DFT results

Crystal; Symmetry; Theory; Result
orthorhombic Ba2SbO5; Pnma; r2SCAN meta-GGA; "average partial charge on barium by Bader partitioning 1.61 e; average partial charge on antimony by Bader partitioning 3.02 e; average partial charge on oxygen by Bader partitioning -1.25 e"
tetragonal AlPt6Pd; P4/mmm; r2SCAN meta-GGA; "average partial charge on palladium by Bader partitioning 0.15 e; average partial charge on platinum by Bader partitioning -0.40 e; average partial charge on aluminum by Bader partitioning 2.24 e"
monoclinic C12H2Cl2N8O14; P21/c; r²SCAN+rVV10; "average partial charge on carbon by Bader partitioning 0.42 e; average partial charge on hydrogen by Bader partitioning 0.65 e; average partial charge on oxygen by Bader partitioning -0.54 e; average partial charge on nitrogen by Bader partitioning 0.18 e; average partial charge on chlorine by Bader partitioning -0.07 e"
tetragonal Al4CoFe3; P4/mmm; r2SCAN meta-GGA; "average partial charge on iron by Bader partitioning -1.42 e; average partial charge on cobalt by Bader partitioning -2.25 e; average partial charge on aluminum by Bader partitioning 1.63 e"
tetragonal Ga2AgMg; P4/mmm; r2SCAN meta-GGA; "average partial charge on magnesium by Bader partitioning 1.59 e; average partial charge on silver by Bader partitioning -0.69 e; average partial charge on gallium by Bader partitioning -0.45 e"
tetragonal Ga4PtNi3Y2; P-4m2; r2SCAN meta-GGA; "average partial charge on yttrium by Bader partitioning 1.76 e; average partial charge on nickel by Bader partitioning -0.69 e; average partial charge on platinum by Bader partitioning -1.25 e; average partial charge on gallium by Bader partitioning -0.05 e"
monoclinic PtMg11Y; C2/m; r2SCAN meta-GGA; "average partial charge on yttrium by Bader partitioning 1.37 e; average partial charge on magnesium by Bader partitioning 0.85 e; average partial charge on platinum by Bader partitioning -6.64 e"
Cr4Mn3; I4/mmm; r2SCAN meta-GGA; "average partial charge on chromium by Bader partitioning 0.05 e; average partial charge on manganese by Bader partitioning -0.06 e"
Ca2MgSb2; P21/c; r²SCAN+rVV10; "average partial charge on calcium by Bader partitioning 1.42 e; average partial charge on magnesium by Bader partitioning 1.53 e; average partial charge on antimony by Bader partitioning -2.18 e"
monoclinic C14H10CuN6O4; Cc; r²SCAN+rVV10; "average partial charge on copper by Bader partitioning 1.24 e; average partial charge on carbon by Bader partitioning 0.36 e; average partial charge on oxygen by Bader partitioning -1.23 e; average partial charge on nitrogen by Bader partitioning -0.53 e; average partial charge on hydrogen by Bader partitioning 0.18 e"
monoclinic C8H14ClN3O4S; P21; r²SCAN+rVV10; "average partial charge on carbon by Bader partitioning 0.67 e; average partial charge on hydrogen by Bader partitioning 0.30 e; average partial charge on oxygen by Bader partitioning -1.20 e; average partial charge on nitrogen by Bader partitioning -1.33 e; average partial charge on sulfur by Bader partitioning 0.01 e; average partial charge on chlorine by Bader partitioning -0.76 e"
trigonal NpHgBaBr6; P312; r²SCAN+rVV10; "average partial charge on barium by Bader partitioning 1.58 e; average partial charge on mercury by Bader partitioning 0.06 e; average partial charge on neptunium by Bader partitioning 2.13 e; average partial charge on bromine by Bader partitioning -0.63 e"
trigonal Sn2SrP2; P-3m1; r²SCAN+rVV10; "average partial charge on strontium by Bader partitioning 1.40 e; average partial charge on tin by Bader partitioning 0.64 e; average partial charge on phosphorus by Bader partitioning -1.34 e"
orthorhombic RuFeTi4; Amm2; r2SCAN meta-GGA; "average partial charge on titanium by Bader partitioning 0.87 e; average partial charge on iron by Bader partitioning -1.49 e; average partial charge on ruthenium by Bader partitioning -1.98 e"
monoclinic PbSe; Cm; r²SCAN+rVV10; "average partial charge on lead by Bader partitioning 0.88 e; average partial charge on selenium by Bader partitioning -0.88 e"
trigonal AlLi2K3F9; P-3m1; r2SCAN meta-GGA; "average partial charge on potassium by Bader partitioning 0.89 e; average partial charge on lithium by Bader partitioning 0.92 e; average partial charge on aluminum by Bader partitioning 2.63 e; average partial charge on fluorine by Bader partitioning -0.80 e"